Formula; Symmetry; System; Theory; Surface energy σ [J/m^2]
TaFeGe; P-62m; (10-10) surface, 5.4 Å film; SevenNet-0 (machine-learned potential); 2.55